- Al3BN2P2 (space group P-4m2, #115), +2.4% (001) biaxial strain: HSE06 (remark: without LO-TO splitting) highest optical phonon frequency at Γ 722 cm-1
- Cs4Cu4Te3Se (space group Cm, #8), -1.5% strain applied along the [100] axis: PBEsol volume 38.9 A^3/atom
- Au4AgSn3 (space group Pmm2), +1% uniaxial strain along [001]: r2SCAN (remark: without LO-TO splitting) highest optical phonon frequency at Γ 169 cm-1
- Lu2O2Se (space group P-3m1, #164): HSE12s theoretical band gap Eg 3.09 eV
- D019 Fe3Ga, +1.6% (10-10) biaxial strain: PBEsol+SOC near-Fermi-level density of states (DOS, window half-width ≈ 0.2 eV) 0.707 states/eV per atom, largest single-site spin moment (m_max) 2.218 Bohr magnetons, maximum absolute m_orb over all atomic sites 0.054 Bohr magnetons [measured: unstrained Fe3Ga (Fm-3m): ordered moment = 2.18 μB (for Fe, 298 K, site D)]
- B2PAs (space group P-4m2): r²SCAN+D3(BJ)-ATM volume 12.5 A^3/atom
- CsRb3TeSe (space group I212121): B3PW91 energy of mixing ΔE_mix (reference states: CsRb3Te2 and CsRb3Se2, both in space group P-4m2) 5.863 meV per atom
- Ba3MgO (space group Pm-3m, #221): PET-OMAD-S (machine-learned potential) volume 33.4 A^3/atom
- Mg2CdZnSe3S (space group Cm): r2SCAN volume 25.0 A^3/atom
- NbVRe2 (space group Fm-3m, #225): r2SCAN electron MFP at 300 K 18.98 nm
- Al6C3Te2S (space group C2, #5): r2SCAN average distance between S and its 4 nearest neighbours 2.441 angstrom, average distance between Te and its 4 nearest neighbours 2.603 angstrom
- SbSAt (space group P2_1/m, #11): HSE03 conduction-band effective mass 0.24 m₀
- Hf2Ge (space group I4/mcm, #140), biaxially strained by -3% in the (001) plane, cell otherwise fixed: PBEsol (remark: without LO-TO splitting) highest optical phonon frequency at Γ 278 cm-1
- Pb2Cd3STe4 (space group R3m, #160): PBEsol (remark: without LO-TO splitting) highest optical phonon frequency at Γ 245 cm-1
- Mn5Fe (space group Cmmm, #65): PBEsol (remark: doubtful) lowest zone-center optical phonon frequency (negative if imaginary) 162.0 cm-1
- PdCoSi2 (space group P2_1, #4): PBEsol (remark: without LO-TO splitting) highest optical phonon frequency at Γ 377 cm-1
- HfZrTi2As2 (space group I4mm), at 10 GPa: LDA near-Fermi-level density of states (DOS, window half-width ≈ 0.2 eV) 0.493 states/eV per atom
- Cu3TaS3Te (space group R3m, #160): TM heat of formation -0.49 eV atom⁻¹
- Ti3Pt (space group Pm-3n, #223), external pressure of 3 GPa: r2SCAN lowest zone-center optical phonon frequency (negative if imaginary) 119.5 cm-1
- PbHg2ZnS4 (space group R3m, #160): r²SCAN+rVV10 volume 25.7 A^3/atom
- RhPdO2 delafossite, -3% strain applied along the [11-20] axis: AM05 volume 11.7 A^3/atom
- MgAgPtZn (space group F-43m, #216): r2SCAN near-Fermi-level density of states (DOS, window half-width ≈ 0.2 eV) 0.296 states/eV per atom, ⟨vF⟩ 11.19 10⁵ m/s, intraband plasma frequency ωp (isotropic average) 8.076 eV, product of resistivity and electron mean free path, averaged over directions 8.807 10⁻¹⁶ Ω m²
- WV2S2Se4 (space group Cm, #8), same cell size and shape as WMo2S2Se4: HSE06+D3(BJ) net magnetic moment μ 0.22 Bohr magnetons per atom
- LiScNiSi (space group F-43m, #216): HSE06 (remark: without LO-TO splitting) highest optical phonon frequency at Γ 460 cm-1